At the GGA-PBEsol level, a neutral missing Rh atom (next to 12 Rh) in FeRh4 [I4/mmm] (25-atom simulation cell) (remark: not the ground state; doubtful) shows a total magnetization of the cell of 12.3 μB.